First-principles data

| Formula | Space group | Functional | Remark | Mixing energy relative to Rb2TeO2F4 and Rb2TeS2F4 in the C2/m structure [meV/atom] |
|---|---|---|---|---|
| Rb2TeSOF4 | Cm | DFT (LDA) | doubtful: it includes the strain energy of another functional's geometry | 15.73 |